First-principles data

With ωB97M-V//ωB97X-D3(BJ), we obtain for the gas-phase dissociative ionization e⁻ + Zn(CH2tBu)Cl → ZnCl⁺ + CH2tBu + 2 e⁻ (remark: not checked against measurements) a thermochemical threshold energy at 0 K of 11.99 eV.
With r2SCAN-D4//ωB97X-D3(BJ), we obtain for an intermediate of the gas-phase ligand exchange NbF5 + AlH(CH3)2 → NbHF4 + Al(CH3)2F (singlet, with both the old and the new bonds) (remark: not checked against measurements) an enthalpy at 298 K relative to the separated reactants of -136.1 kJ/mol.
Calculations on a surface Si atom (bonded to H, Si and Ge, and to Si of the adsorbate; 0.1 Å above the adsorbate-free surface's top heavy atom) beside reacted SiCl2 (inserted into a surface Ge-Si bond) on (2×1)-reconstructed Si$_{0.5}$Ge$_{0.5}$(100) with each dimer atom capped by a single H (coverage 0.82 per nm²) with PBEsol ΔSCF on r2SCAN+rVV10 geometries (remark: its lab check passed, but had no case like this; one random arrangement of the alloy; other products may be lower) yield a core-level Si 2p3/2 binding energy (from the vacuum level of the adsorbate-free surface, calibrated to one measured line) of 104.21 eV and a core-level Si 2p3/2 binding-energy shift (relative to the substrate's own line) of 0.13 eV.
Calculations on the gas-phase dissociative ionization e⁻ + RhCp(CO)2 → RhCp(CO)⁺ + CO + 2 e⁻ with PBE0-D3(BJ)//ωB97X-D3(BJ) (remark: not checked against measurements) yield a thermochemical threshold energy at 0 K of 9.21 eV.
With rev-vdW-DF2, we obtain for the band of the antisymmetric N-H stretch of weakly hydrogen-bonded NH2 bonded to Al (2 modes per cell) at the reacting site before the step N-H* + SiMe3(NMe2) → N-SiMe3* + HNMe2 on NH$_2$/H-terminated AlN(10$\bar{1}$0) (one NH$_2$ on each surface Al, one H on each surface N) (0.9 nm² cell) a harmonic wavenumber (intensity-weighted mean) of 3444 cm-1.
Calculations on the aqueous equilibrium [MoO3(OH)]⁻ + C3H4O4 ⇌ [MoO2(C3H2O4)(OH)(H2O)]⁻ (ligand, in any protonation state: malonate) with ωB97M-V/C-PCM//B3LYP-D4 with no outer waters (remark: not checked against measurements, and ωB97M-V/SMD's mean absolute error on binding constants is 8.1 log units) yield a log10 of the equilibrium constant at 25 °C of 3.2.
With transition-state theory on optB88-vdW//r2SCAN+rVV10, we obtain for HfCl4 adsorbed on a full inhibitor layer of trimethoxy(phenyl)silane (bound by SiPh(OMe)3 + H* → SiC8H11O2* + CH4O; 2.1 per nm²) on amorphous SiO2 with 4.1 OH per nm² (1.45 nm² cell) (remark: not checked against measurements; one patch of a glass that a learned potential made; the slab has a lower form; with estimated vibrations) a Arrhenius activation energy of molecular desorption (250 °C) of 1.38 eV, a log10 of the rate constant of molecular desorption in s⁻¹ (150 °C) of 2.3, a log10 of the rate constant of molecular desorption in s⁻¹ (250 °C) of 5.4 and a log10 of the rate constant of molecular desorption in s⁻¹ (350 °C) of 7.6.
With r2SCAN+rVV10, we obtain for Pt_4/Gr (lowest heaped or upright form) a shortest Pt-Pt distance within the cluster of 2.51 Å, a shortest distance to a surface C atom of 2.22 Å, a net Bader charge on the cluster of 0.15 e, a net Hirshfeld spin moment on the cluster of 2.0 μB and an adhesion energy against the free cluster frozen in this shape (positive if bound) of 2.18 eV.
Calculations on an H atom (of a hydroxyl; nearest O at 0.970 and 2.08 Å; its O has In at 2.14 Å (which has 6 O), In at 2.45 Å (6 O)) at interstitial H (charge -1; as a hydroxyl; nearest metals Zn at 2.5 Å, In at 2.7 Å, Ga at 2.9 Å, In at 3.0 Å and In at 3.0 Å) in InGaZnO$_4$ quenched into the amorphous state at 270 K ps⁻¹ with LAK on r2SCAN geometries (remark: such values missed their lab check, which had only other elements; a learned potential made the glass; it may ionize in a larger cell; metals trap two of the electrons, and in HSE06 such forms are almost never as stable as charge +1) yield a quadrupole coupling C_Q of ²H of 0.281 MHz and a field-gradient asymmetry η of 0.03.
With CCSD(T)//ωB97X-D3(BJ), we obtain for the gas-phase dissociative electron attachment e⁻ + TaCl(OEt) → Ta(OEt) + Cl⁻ (remark: not checked against measurements; a ground state's spin is unsure; spin-contaminated) a thermochemical threshold energy at 0 K of 1.79 eV.
With rev-vdW-DF2//PBE0-D3(BJ), we obtain for the gas-phase reaction CH2CCHCCH → CHCCHCCH + H (remark: not checked against measurements) a reaction enthalpy at 298 K of 355.0 kJ/mol.
Calculations on a free-standing 0.18 nm thick (100) film of cubic Cu (space group Fm$\bar{3}$m) (1 atomic layer, 300 K, current along [011]) with PBEsol on rescaled r2SCAN geometries (remark: not checked against measurements) yield a ballistic conductance per width of 3.23 G₀/nm, a ballistic conductance per cross-sectional area of 1.40 ×10¹⁵ S/m², a ratio to the bulk's ballistic conductance per area of 1.19 and a ratio to the bulk's conductivity (at the same constant relaxation time) of 1.32.
Calculations on SnO$_2$ (P42/mnm) doped on the Sn site at an atomic ratio W/(W+Sn) of 4.17% (1.1×10²¹ cm⁻³) (periodic array of neutral dopants, at the undoped r2SCAN lattice, no spin-orbit coupling) with HSE06 on r2SCAN geometries (remark: not checked against measurements; dopant states pin the Fermi level, so the carrier count is an estimate) yield a shift of the valence band edge on doping (aligned at the host's cores) of -0.012 eV, a spectral weight kept by the valence band edge of 100 %, a share of the valence band edge on W of 0.0 %, a spin splitting of the valence band edge (minority minus majority) of 0.000 eV, a shift of the conduction band edge on doping (aligned at the host's cores) of 0.042 eV and a spectral weight kept by the conduction band edge of 95 %.
Calculations on Cl atom loss from gaseous Nb(SiH$_3$)Cl$_4$ to form Nb(SiH$_3$)Cl$_3$ with ωB97M-V//ωB97X-D3(BJ) (remark: not checked against measurements) yield a bond dissociation energy at 0 K of 3.25 eV.
Calculations on an O vacancy holding one H in amorphous In-Ga-Zn oxide (In:Ga:Zn = 10:1:1) (charge +1, with H bonded to Ga at 1.64 Å, In at 2.14 Å, and 2.64 Å from the nearest O) with r2SCAN meta-GGA (remark: a learned potential made the glass; this method's wavenumbers just missed their lab check) yield a highest harmonic wavenumber of H of 1610 cm-1 and a Bader charge of H of -0.49 e.
Calculations on the band of the bend of OH bonded to two Hf (the highest in wavenumber of 3 such; one mode per cell) at the reacting site after the step O-H* + SiMe3(NMe2) → O-SiMe3* + HNMe2 on hydroxylated monoclinic HfO$_2$(001) slab carrying 7.6 bridging OH groups per square nanometer (1.1 nm² cell) with rev-vdW-DF2 (remark: not checked against measurements; the product may have lower forms) yield an infrared intensity (per cell, field normal to the surface) of 0.2 km/mol.
With RPBE ΔSCF on r2SCAN+rVV10 geometries, we obtain for a C atom (bonded to O and 2 C, and to Rh of the surface; C-O 1.37 Å, C-C 1.47 to 1.52 Å, C-surface Rh 2.12 Å) of intact adsorbed hexafluoroacetylacetone (enol) on clean Rh(111) surface (coverage 1.01 per nm²) (remark: not checked against measurements) a core-level C 1s binding-energy shift (relative to C bonded to O and 2 C in gaseous Hhfac, 1.23, 1.43 and 1.54 Å from its heavy neighbours, after adding the adsorbate-free surface's work function) of -3.78 eV.
With PBEsol on rescaled r2SCAN geometries, we obtain for a free-standing 0.57 nm diameter [110] nanowire of cubic Ir-Al compound IrAl (space group Pm$\bar{3}$m) (8 atoms per repeat, as Al4Ir4) (remark: not checked against measurements) an excess energy over the bulk crystal (0 K) of 1.725 eV/atom and an excess energy per nominal surface area (0 K) of 2.93 J/m².
With transition-state theory on r2SCAN+rVV10, we obtain for the reaction O-[C3H9Si]* + Ru(EtCp)2 → O-Ru(EtCp)* + [C3H9Si]EtCp (Ru(EtCp)2 = bis(ethylcyclopentadienyl)ruthenium) at a full inhibitor layer of (dimethylamino)trimethylsilane (bound by SiMe3(NMe2) + H* → SiC3H9* + C2H7N; 3.4 per nm²) on a-TiO$_2$ slab with 4.1 surface OH per nm² (1.46 nm² cell, gas at 10 Pa) (remark: not checked against measurements; a higher saddle may lie on the way; one patch of a glass that a learned potential made; with estimated vibrations) a log10 of the net rate per site in s⁻¹, ignoring competing reactions (150 °C) of -42.2, a log10 of the net rate per site in s⁻¹, ignoring competing reactions (250 °C) of -34.4 and a log10 of the net rate per site in s⁻¹, ignoring competing reactions (350 °C) of -29.1.
With binary-encounter-Bethe (BEB) theory on Hartree-Fock orbitals with an ωB97M-V threshold, we obtain for gaseous GeOCl2 (name: dichlorooxogermanium) a peak total electron-impact ionization cross section of 9.80 Å².
With RPBE//r2SCAN+rVV10, we obtain for an inhibitor layer of hexanethiol (bound by HexSH → C6H13S* + ½ H2) on clean W(110) surface (1.48 nm² cell) (remark: r2SCAN+rVV10 missed its lab check on layers' densities and losses) a reaction energy per added molecule (from 0 to 0.7 per nm²) of -1.42 eV, a reaction energy per added molecule (from 0.7 to 1.3 per nm²) of -1.51 eV, a reaction energy per added molecule (from 1.3 to 2 per nm²) of -1.08 eV, a reaction energy per added molecule (from 2 to 2.7 per nm²) of -1.16 eV, a reaction energy per added molecule (from 2.7 to 3.4 per nm²) of -1.74 eV and a reaction energy per added molecule (from 3.4 to 4 per nm²) of -1.11 eV.
Calculations on the reaction SiClI* → SiCl* + I* on Si-terminated PtSi(011) (axes b < a < c) with RPBE//rev-vdW-DF2 yield an activation barrier from the adsorbed reactant of 0.03 eV.
Calculations on the reaction Ti(N(CH3)2)4(g) + 3 [Al(CH3)2Cl]2(g) + 5/2 H2(g) → Al3Ti(s) + 3 Al(CH3)Cl2(g) + 4 CH3NCH2(g) + 9 CH4(g) with rev-vdW-DF2 (remark: this method missed its lab check, putting depositions too far uphill) yield an electronic reaction energy of 3.39 eV, a reaction free energy with each gas at 1 bar (200 °C) of -2.73 eV, a reaction free energy with each gas at 1 bar (300 °C) of -3.97 eV and a reaction free energy with each gas at 1 bar (400 °C) of -5.18 eV.
With HSE06 + Boltzmann transport with a constant relaxation time, we obtain for AgCd (space group Pm-3m) (r2SCAN structure) (remark: the same calculation in r2SCAN missed its lab check on Hall coefficients for a constant mean free path; the lattice has imaginary phonons at 295 K in one or more functionals; the mean Hall coefficient's sign depends on the scattering that is assumed) an ordinary weak-field Hall coefficient at 295 K (negative if electron-like) of -0.045 ×10⁻¹⁰ m³/C.